First-principles data

Task: estimate the DFT-r2SCAN result for SnSi5C6 in P3m1 (remark: doubtful: it includes the strain energy of another functional's geometry).
Answer: formation energy -0.07 eV/atom